## a-SiO$_2$ terminated by OH at an areal density of 4.1 nm⁻², band of the Si-O stretch of OH bonded to Si (the lower in wavenumber of 2 such; one mode per cell) at the reacting site after the step O-H* + SiMe3(NMe2) → O-SiMe2(NMe2)* + CH4, slab model with a cell area of 1.5 nm²
r2SCAN+rVV10 results
remark: not checked against measurements; one small patch, and a learned potential made the glass; noisy force constants; the product may have lower forms
per-cell infrared absorption intensity for light polarized normal to the surface: 6.8 km/mol